Simulation summary

| crystal | symmetry | method | net moment [μB per atom] |
|---|---|---|---|
| Ca3AlSb3 | Pnma, No. 62 | DFT (r2SCAN) | 0.0 |